At the transition-state theory on r2SCAN+rVV10 (no better than guessing on published processes) level, the initial uptake of RuO4 after the inhibitor benzenethiol (100 Pa; a layer with a one-molecule gap in each cell wherever it stays) on clean TiN(100) slab versus an a-Si3N4 slab with mixed termination (4.3 NH2 + 4.3 NH per nm²) (precursor at 10 Pa) (remark: this method missed its lab check on sticking probabilities; first steps on ideal surfaces, not a film's selectivity; one patch of a glass that a learned potential made; the limits are for a further step that takes 1 s or no time; the slab has a lower form; this approach missed its lab check on selectivity; uptake on TiN(100) is rough) shows a lower limit of log10 of the uptake rate on TiN(100) over that on Si3N4 (150 °C) of 7.5, a lower limit of log10 of the uptake rate on TiN(100) over that on Si3N4 (250 °C) of 6.9, a lower limit of log10 of the uptake rate on TiN(100) over that on Si3N4 (350 °C) of 6.4, a upper limit of log10 of the uptake rate on TiN(100) over that on Si3N4 (150 °C) of 10.4, a upper limit of log10 of the uptake rate on TiN(100) over that on Si3N4 (250 °C) of 9.2 and a upper limit of log10 of the uptake rate on TiN(100) over that on Si3N4 (350 °C) of 8.4.